Compound, Symmetry, System, Theory, Remark, Result
the reaction Ir(EtCp)(cod)* → Ir(cyclo[CCH2CH2CHCHCH2CH2CH])(EtCp)* + H* on Ir(100), -, "cod: 1,5-cyclooctadiene", rev-vdW-DF2, "this method puts whole depositions too far uphill; an adsorbate's ring lies on the surface, and has nearly left its metal", "reaction energy E_rxn, non-interacting separate adsorbates -3.50 eV"
hexagonal La2O3, P-3m1, "N on O's site next to Y on La's site, charge -1, on the O site with 6 La at 2.73 Å, atom: N with 1 Y at 2.60 Å, 5 La at 2.64 to 2.79 Å and 6 O at 3.10 to 3.23 Å, part of the defect", r²SCAN, -, N Bader charge q (ground state) -1.84 e
Ge(100)(2×1) with two H atoms per dimer (one on each Ge), -, "etch step (*Ge)2(*GeH)Ge(OH) + H2O(g) + NH3(g) → (*Ge)2Ge(OH)2 + *GeH2 + NH3(g) (H2O breaking the Ge-Ge dimer bond, with NH3 as the proton's relay), 1.28 nm² cell", rev-vdW-DF2//r2SCAN+rVV10, not checked against measurements; other bonds change too, ΔE_rxn with reactants and products at infinite separation -0.16 eV; energy of the adsorbed products relative to the separated reactants -0.65 eV; desorption energy E_des of the volatile product 0.49 eV
"Ru(0001), with a full layer of H in fcc hollows", -, "C atom (bonded to 2 H, O and C; one of 3 alike) of intact adsorbed (3-aminopropyl)triethoxysilane, coverage 0.63 per nm²", RPBE ΔSCF on r2SCAN+rVV10 geometries, "not checked against measurements; at best metastable, as a reacted form is lower", "core-level C 1s binding-energy shift (relative to C bonded to 2 H, O and C in gaseous APTES, after adding the adsorbate-free surface's work function) -0.57 eV"
wurtzite aluminium nitride, -, "substitutional Mg impurity at the Al site paired with the H interstitial (Mg_Al–H_i), charge +1, spin 1/2, about Cs symmetry, nucleus: Al with 4 N at 1.87 to 1.91 Å, 1.91 Å from the atom with the most spin, mean of 2 alike", HSE, the isotropic part lacks core polarization, smallest-magnitude principal value of the ²⁷Al hyperfine tensor -23.3 MHz; intermediate-magnitude principal value of the ²⁷Al hyperfine tensor -25.6 MHz; largest-magnitude principal component of A(²⁷Al) -26.5 MHz
amorphous In-Ga-Zn oxide (In:Ga:Zn = 1:3:2), -, "Ga atom (with a share of the trapped electrons; neighbours O at 1.87, 2.02 and 2.03 Å; nearest metal Zn at 2.43 Å; 2.48 Å from the defect) at interstitial H (charge -1; as a hydroxyl; nearest metals Ga at 2.5 Å, Zn at 2.5 Å, Zn at 2.6 Å, Ga at 2.7 Å and In at 2.9 Å)", r²SCAN, "not checked against measurements; a learned potential made the glass; metals trap two of the electrons, and in HSE06 such forms are almost never as stable as charge +1; includes a lasting rearrangement of the glass; without the cell's charged background, about 0.2 eV higher per unit of positive charge; with the core hole its sign may differ", "ΔEB(Ga 1s, initial state) with respect to the pristine-film Ga average -0.02 eV; ΔEB(Ga 1s, initial state) with respect to the same site in the defect-free cell -0.24 eV"
gaseous ZrCl3(SMe), -, name: trichloro(methanethiolato)zirconium, binary-encounter-Bethe (BEB) theory on G0W0 levels//ωB97X-D3(BJ), not checked against measurements, electron collisional ionisation rate coefficient in a Maxwellian plasma with kT_e = 2 eV 4.6e-16 m³/s; electron collisional ionisation rate coefficient in a Maxwellian plasma with kT_e = 3 eV 4.3e-15 m³/s; electron collisional ionisation rate coefficient in a Maxwellian plasma with kT_e = 5 eV 3e-14 m³/s; electron collisional ionisation rate coefficient in a Maxwellian plasma with kT_e = 10 eV 1.5e-13 m³/s
monoclinic HfO2, P21/c, "Sr on Hf's site next to Ti on Hf's site, charge -2", r²SCAN, such values missed their lab check, "initial-state O 1s BE shift vs. pristine bulk (one atom at 3.2 Å from the defect center, lower-valued of 2 distinct environments there) -1.06 eV; initial-state O 1s core-level shift (CLS, binding-energy scale) from pristine bulk for one atom in the shell 3.2 Å from the defect center, higher in value of the shell's 2 site classes -0.89 eV; initial-state shift in O 1s core-electron binding energy (ΔCEBE) from its perfect-crystal value, for a single atom 3.3 Å from the defect center -1.10 eV; initial-state shift in O 1s core-electron binding energy (ΔCEBE) from its perfect-crystal value, for a single atom 3.5 Å from the defect center -0.31 eV; initial-state O 1s BE shift vs. pristine bulk (one atom at 4.0 Å from the defect center, lower-valued of 2 distinct environments there) -0.77 eV; initial-state O 1s core-level shift (CLS, binding-energy scale) from pristine bulk for one atom in the shell 4.0 Å from the defect center, higher in value of the shell's 2 site classes -0.32 eV"
polar orthorhombic (Pca21) ZrO2 with Mg on 6.25% of the cation sites and Mo on 6.25% of the cation sites, -, "stress-free, one quasi-random Zr28Mg2Mo2O64 cell", GGA-PBEsol, not checked against measurements, computed band gap Eg (counting any defect levels) 1.96 eV
reaction of the HF2⁻ anion with WO2(OH)–OWO2OH (model compound for WO3) that cleaves the W–O linkage in water, -, "6 further explicit waters, etchant at 1 mol/L, a path on which the metal first binds the new group", PBE0-D3(BJ)/SMD//B3LYP-D4, "this method missed its lab check; includes the metal's uptake of water; the metal may hold too few waters; forms with a further bridge, which can be much lower, were left out", "relative Gibbs energy of the post-reaction complex (25 °C, separated reactants as zero) -56.1 kJ/mol"
amorphous Ga-Zn oxide (Ga:Zn = 1:1), -, "Zn atom (bonded to 4 O; 2.22 Å from the defect) at interstitial H (charge -1; as a hydroxyl; nearest metals Zn at 2.2 Å, Zn at 2.5 Å, Ga at 2.7 Å, Ga at 2.8 Å and Ga at 3.0 Å)", HSE06 on r2SCAN geometries, such values missed their lab check; a learned potential made the glass; metals trap two of the electrons, ⁶⁷Zn quadrupolar coupling constant C_Q 26.1 MHz
4H-carborundum, No. 186, "substitutional Sc impurity at the Si site paired with the C self-interstitial (Sc_Si–C_i), on the quasi-cubic site of Si, net spin 0 μB at charge +1 and 1 μB at charge 0", HISS, a lower electronic state was found; such values missed their lab check, full width at half maximum of the emission band at 0 K for electron capture at charge +1 0.42 eV; free-to-bound emission linewidth at 0 K (hole capture in charge state 0) 0.48 eV
YAl3N4, No. 8, "substitutional Pt impurity at the Al site (Pt_Al), an ordered alloy, on the 2a site with 4 N neighbours at a mean 1.95 Å, in the growth that favours it most, with chemical potentials relative to the elements of -0.45 eV for Pt and -2.23 eV for Al", r2SCAN with HSE06 band edges, the host itself is unstable; the chemical potentials are unsure; not checked against measurements, defect formation energy with EF halfway between the VBM and CBM 4.26 eV
(101) surface of α-cristobalite SiO2 with a single-silanol density of 4.9 nm⁻², -, "O atom (in C7H17HfN2O2; bonded to C and Hf; one of 2 alike) of the adsorbed product of the step O-Hf(NEtMe)3* + HCOOH → O-Hf(NEtMe)2(O2CH)* + HNEtMe (earlier: Hf(NEtMe)4 binds at O-H and loses NEtMe as HNEtMe), coverage 0.61 per nm²", r2SCAN on r2SCAN+rVV10 geometries, "the product may have lower forms; less sure, as electrons probably drifted into a level that the hole pulls down", "net Bader charge of the core-ionized oxygen atom, core-hole charge included -0.70 e; change in adsorbate Bader electron population from the ground state to the core-hole state (overestimates electron transfer) 0.13"
CH3NC(CH3)NCH2* on Al/Ru-terminated RuAl(110), -, -, optB88-vdW//rev-vdW-DF2, the same calculation in rev-vdW-DF2 missed its lab check on binding energies, harmonic Gibbs free energy of adsorption at 10 Pa and 200 °C -1.57 eV; harmonic Gibbs free energy of adsorption at 10 Pa and 300 °C -1.27 eV; harmonic Gibbs free energy of adsorption at 10 Pa and 400 °C -0.97 eV
V_O in a-Ga-Zn-O (Ga:Zn = 5:1), -, "174-atom sample no. 5, Fermi level at the conduction band minimum, against ½O2", HISS, a learned potential made the glass; not checked against measurements; corrected for the glass's own relaxation, "combined formation (lowest) and long-range migration energy, E_f + Eb, in the +2 charge state 5.75 eV"